Rb2NpI4Cl2 [C2/m], 237Np Mössbauer spectrum; DFT-r2SCAN; Np isomer shift relative to NpAl2 -1 mm/s
lanthanum titanium germanide LaTiGe3 [P63/mmc]; DFT-r2SCAN; absolute value of the nuclear quadrupole coupling constant of titanium 14.7 MHz; highest Ti NQR frequency 3.15 MHz; principal EFG component V_zz at the Ge site -3.70 ×10²¹ V/m²; EFG asymmetry parameter η at the Ge site 0.31; absolute value of the nuclear quadrupole coupling constant of germanium 17.5 MHz; highest Ge NQR frequency 2.90 MHz